Calculated properties

compound & case & method & remark & defect formation energy [eV] \\
\hline
Mo$_{2}$WS$_{6}$ & neutral molybdenum on the tungsten site in a sheet, 36-atom cell, chemical potentials of the pure elements & DFT (LDA) & doubtful: it includes the strain energy of another functional's geometry & -0.24 \\